- Li3Au (Fm-3m): PBEsol second-order elastic constant C44 28.23 GPa, Poisson's ratio from the Hill-averaged bulk and shear moduli 0.370
- InPb5Y2 (I4/mmm, tetragonal): MACE-MPA-0 (machine-learned potential) second-order elastic constant C44 18.77 GPa, Poisson's ratio from the Hill-averaged bulk and shear moduli 0.364, aggregate compressional wave velocity V_P 2.654 km/s, polycrystalline shear wave velocity 1.226 km/s, θ_D from elastic constants 134.6 K
- MgZnBiI (P3m1): SevenNet-0 (machine-learned potential) (remark: doubtful: it relaxed to a cell whose proportions differ from the given one's by over 8%) second-order elastic constant C44 9.10 GPa, Poisson's ratio from the Hill-averaged bulk and shear moduli 0.396
- AlIn2N4Y (I-4, tetragonal): MACE-MPA-0 (machine-learned potential) second-order elastic constant C44 64.16 GPa, Poisson's ratio from the Hill-averaged bulk and shear moduli 0.331, aggregate compressional wave velocity V_P 5.837 km/s, polycrystalline shear wave velocity 2.932 km/s, θ_D from elastic constants 396.2 K
- Ag2HfMgSe4 (P-3m1, trigonal): PET-OMat-S (machine-learned potential) second-order elastic constant C44 3.25 GPa, Poisson's ratio from the Hill-averaged bulk and shear moduli 0.399
- β-LiPb (Pm-3m, cubic): PBEsol second-order elastic constant C44 17.56 GPa, Poisson's ratio from the Hill-averaged bulk and shear moduli 0.339, aggregate compressional wave velocity V_P 2.584 km/s, polycrystalline shear wave velocity 1.276 km/s, θ_D from elastic constants 153.3 K
- AlInMgO4 (R3m, rhombohedral): SevenNet-l3i5 (machine-learned potential) second-order elastic constant C44 64.12 GPa, Poisson's ratio from the Hill-averaged bulk and shear moduli 0.321, aggregate compressional wave velocity V_P 7.016 km/s, polycrystalline shear wave velocity 3.604 km/s, θ_D from elastic constants 531.8 K
- AsSn (Fm-3m, cubic), constrained to the SnSb lattice: PBEsol second-order elastic constant C44 23.08 GPa, Poisson's ratio from the Hill-averaged bulk and shear moduli 0.153, aggregate compressional wave velocity V_P 3.186 km/s, polycrystalline shear wave velocity 2.038 km/s, θ_D from elastic constants 219.5 K
- ordered Ta0.5Nb0.5Co2 (R-3m, rhombohedral): PET-OMat-S (machine-learned potential) second-order elastic constant C44 107.3 GPa, Poisson's ratio from the Hill-averaged bulk and shear moduli 0.269, aggregate compressional wave velocity V_P 5.702 km/s, polycrystalline shear wave velocity 3.205 km/s, θ_D from elastic constants 455.9 K
- Fe2Sc (Fd-3m, cubic): PBEsol second-order elastic constant C44 84.27 GPa, highest spin moment of any atom 1.560 μ_B, Poisson's ratio from the Hill-averaged bulk and shear moduli 0.299, aggregate compressional wave velocity V_P 6.241 km/s, polycrystalline shear wave velocity 3.343 km/s, θ_D from elastic constants 468.7 K
- CN2Nb3 (P-3m1, trigonal): MACE-MPA-0 (machine-learned potential) second-order elastic constant C44 140.7 GPa, Poisson's ratio from the Hill-averaged bulk and shear moduli 0.377, aggregate compressional wave velocity V_P 7.421 km/s, polycrystalline shear wave velocity 3.299 km/s, θ_D from elastic constants 496.3 K
- C4Si2Ti3V3 (P3m1, trigonal): SevenNet-l3i5 (machine-learned potential) second-order elastic constant C44 99.57 GPa, Poisson's ratio from the Hill-averaged bulk and shear moduli 0.301, aggregate compressional wave velocity V_P 8.097 km/s, polycrystalline shear wave velocity 4.319 km/s, θ_D from elastic constants 640.7 K
- fluorite O2Ti (Fm-3m, cubic): r²SCAN second-order elastic constant C44 36.35 GPa, Poisson's ratio from the Hill-averaged bulk and shear moduli 0.344 [experiment: O2Ti (P42/mnm): Poisson's ratio = 0.28 (296 K, purity 99.6%, sample density 4.01 g/cm3)]
- Hg6S5Se (P3m1): PBEsol (remark: doubtful) second-order elastic constant C44 13.11 GPa, Poisson's ratio from the Hill-averaged bulk and shear moduli 0.385, aggregate compressional wave velocity V_P 3.184 km/s, polycrystalline shear wave velocity 1.378 km/s, θ_D from elastic constants 156.2 K
- CK2SSn2 (P3m1, trigonal): PET-MAD-S 1.6 (machine-learned potential) second-order elastic constant C44 8.70 GPa
- Al2O6PbSn (P-3m1, trigonal): SevenNet-l3i5 (machine-learned potential) second-order elastic constant C44 78.31 GPa